Ga2 Mo1 Nb2 (100) [P4/mbm], t_film = 13.5 Å by r²SCAN+SOC → near-Fermi-level density of states (DOS, window half-width ≈ 0.2 eV) 0.584 states/eV per atom
CuAlSe2 [P42/m], Zn substituting for Cu, 1 in 8 by MACE-MPA-0 (machine-learned potential) (remark: doubtful: the cell's symmetry or starting geometry may have kept it from a lower structure) → substitution energy E_sub 0.1 eV
WRu2Al [Fm-3m], (110) surface, 8.6 Å film by r²SCAN → mean nearest-neighbour distance 2.553 Å, geometric slab thickness excluding atomic radii 6.868 Å, min. internuclear distance 2.494 Å
Al1 Cl1 Se1 [P3m1] by HSE06+D3 → bulk elastic modulus 19 GPa
NiAs-type titanium(II) selenide, Mn at the Ti position (Mn_Ti), 1 out of 18 by r²SCAN → near-Fermi-level density of states (DOS, window half-width ≈ 0.4 eV) 0.692 states/eV per atom, electron spin polarization in an energy window around EF -1.89 %, net μ_spin per cell 1.984 μ_B, largest single-site spin moment (m_max) 4.293 μ_B
I6 Na2 Tc1 [R-3] by rVV10 → near-Fermi-level density of states (DOS, window half-width ≈ 0.2 eV) 1.218 states/eV per atom, Hill-averaged shear modulus GH 7.69 GPa, isotropic Young's modulus in the Voigt–Reuss–Hill (VRH) scheme 20.34 GPa, c11 29.49 GPa, c12 15.19 GPa, c13 13.14 GPa
Pb5 S1 Se3 Te1 (100) [I4mm], t_film = 8.7 Å by TPSS → EA 3.5 eV
In1 N1 Ti3 [Pm-3m], Ge at the In position (Ge_In), 1 out of 8 by r²SCAN → unit-cell edge length a 4.169 Å, average of the 12 shortest interatomic distances from the doping site 2.821 Å, relative change in volume per atom -0.867 %
CsCl-type iron monoaluminide, Nb at the Fe position (Nb_Fe), 1 out of 16 by GGA-PBEsol → substitution energy E_sub 1.3 eV
Pt1 Sr1 Zn1 [P-6m2], Hg at the Zn position (Hg_Zn), 1 out of 8 by r²SCAN+rVV10 → near-Fermi-level density of states (DOS, window half-width ≈ 0.4 eV) 0.383 states/eV per atom
C6 Ta3 Ti2 W1 [P-1] by r²SCAN → unit-cell edge length a 3.116 Å, b lattice parameter 5.377 Å, c-axis length 8.238 Å
Na2MnGeO4 [Pc], Sb substituting for Mn, 1 in 4 by r²SCAN+rVV10 (remark: doubtful: it includes the strain energy of another functional's geometry) → substitution energy E_sub 4.0 eV